Simulation summary

Q: What does PET-OMat-S (machine-learned potential) give for TiMoCo6 (space group P4/mmm, No. 123) (remark: without LO-TO splitting)?
A: The highest zone-center phonon frequency is 263 cm-1.